DFT results

A substitutional niobium impurity at the hafnium site (Nb_Hf) (6-fold site) in Hf₂Zr₂N₃ [R3m] (site fraction 1/8) was studied in PBE, where its a-axis length equals 3.220 angstrom, its c-axis lattice parameter equals 31.81 angstrom, its average nearest-neighbor distance at the 6-coordinate dopant site equals 2.264 angstrom and its ΔV/V (per-atom volumes) equals -0.438 %.